Calculated properties

| Crystal | Space group | measured | Method | Elastic shear modulus [GPa] | Young's modulus [GPa] |
|---|---|---|---|---|---|
| NbTi₇N₈ | Fm3̄m, no. 225 | - | r2SCAN+rVV10 | 200 | 493 |
| MnTi₅Sb₂ | I4/mcm, no. 140 | - | r2SCAN | 64 | 160 |
| Ta₂BaLi₂O₇ | I4/mmm, no. 139 | - | r2SCAN+rVV10 | 86 | 208 |
| Rh2O3(II)-type Fe₂O₃ | - | Fe2O3 (hematite, R-3c): shear modulus 94 GPa, Young's modulus 275 GPa | r2SCAN+U | 96 | 250 |